compound  space group  case  method  remark  top zone-centre optical mode [1/cm]
Cr3Si-type V3Ge  -  -  DFT-PBEsol  without LO-TO splitting  279
TaSi  Cmmm  -  DFT-PBE  without LO-TO splitting  389
delta-WN  -  uniaxial strain ε = -1.6% along [1-100]  SevenNet-0 (machine-learned potential)  without LO-TO splitting  309
D022 TiAl3  -  uniaxial strain ε = -0.8% along [110]  EAM (force field)  doubtful: it relaxed to a cell whose proportions differ from the given one's by over 8%; without LO-TO splitting  288
rhombohedral Al2AsSb  R3m  -  PET-MAD-S 1.6 (machine-learned potential)  without LO-TO splitting  351
TlGaAlP3  Imm2  -  PET-MAD-S 1.6 (machine-learned potential)  without LO-TO splitting  424
KLaSn2O6  P4/mmm  -  DFT-PBEsol  without LO-TO splitting  732
tetragonal SrCa  P4/mmm  -  SevenNet-0 (machine-learned potential)  without LO-TO splitting  114